DFT results

r2SCAN gives an In atom (neighbours O at 2.03, 2.11, 2.21, 2.24 and 2.27 Å; nearest metal Ga at 2.91 Å; 4.86 Å from the defect) at an O vacancy (charge +1; the missing O was bonded to 1 In, 1 Ga and 1 Zn; nearest metals In at 2.3 Å, Zn at 2.3 Å, Ga at 2.6 Å, Zn at 3.2 Å and Zn at 3.4 Å) in a-InGaZnO₄ at a low density of 5.53 g/cm³ (remark: a learned potential made the glass; it may ionize in a larger cell) a s-orbital spin population in the atom's PAW sphere of 0.003 electrons, an on-site p spin magnetisation within the PAW radius of 0.001 electrons and a nd↑ − nd↓ in the atom's PAW sphere of 0.000 electrons.